Simulation summary

| formula | space group | system | method | remark | defect formation enthalpy ΔH_f [eV] |
|---|---|---|---|---|---|
| Mo3SnS6Se2 | P3m1 | neutral Mo vacancy (V_Mo) (site 3 of 3), 36-atom cell, from the pure elements | SG4 | doubtful: it includes the strain energy of another functional's geometry | 5.8 |
| La2AuGe | P2_1/m | neutral Ar at an interstitial site (Ar_i), 32-atom cell, from the pure elements | PBEsol | - | 3.1 |